2D heterostructure Sb$_{2}$Te$_{3}$/MoO$_{3}$ by r2SCAN+rVV10 (remark: unreliable, as it has next to no gap) => E$_{bind}$ 15.9 meV/Å^2, d$_{int}$ 3.08 Å